Simulation summary

Crystal; Space group; Case; Functional; Density of electronic states g(E) within roughly 0.4 eV on either side of the Fermi level [states/eV per atom]
MgTiPtPd; F4̄3m; -; TM; 0.766
MgNi2P2; I4/mmm; Mn substituting for Ni, 1 in 10; LDA; 0.457
Pd15SiAl16; Fm-3m; -; AM05; 0.300
La3Ir4P4; Immm; Au substituting for Ir (4-fold site), 1 in 12; r²SCAN; 0.401